DFT results

formula  space group  system  functional  remark  result
IrNiSi2  Pmn21  -  optB88-vdW  -  density of states N(E) averaged over approximately EF ± 0.2 eV 0.179 states/eV per atom
CuSnO₂  P4mm  isolated sheet, 3 layers  LDA+U  doubtful  density of states N(E) averaged over approximately EF ± 0.2 eV 0.356 states/eV per atom
TaNb  Cmme  -  PW91  -  density of states N(E) averaged over approximately EF ± 0.2 eV 1.448 states/eV per atom; mean Fermi speed 4.423 10⁵ m/s
FeMn(101) slab  P4/mmm  11.9 Å film  PBEsol  doubtful  density of states N(E) averaged over approximately EF ± 0.2 eV 1.356 states/eV per atom